compound	space group	case	theory	result
VIr2Zn	P4/mmm	-	HSE06	lowest zone-center optical phonon frequency (negative if imaginary) 73.94 cm-1
A15 Nb3Si	Pm-3n	+3% biaxial strain in the (001) plane	rev-vdW-DF2	mean density of states in a window of roughly ±0.2 eV centred on E_F 1.283 states/eV per atom
ordered CGe0.5Si0.5	P3m1	-	HSE06	mean density of states in a window of roughly ±0.2 eV centred on E_F 0.169 states/eV per atom
Ga2Al2N3P	P3m1	-	vdW-DF2	mean density of states in a window of roughly ±0.2 eV centred on E_F 0.053 states/eV per atom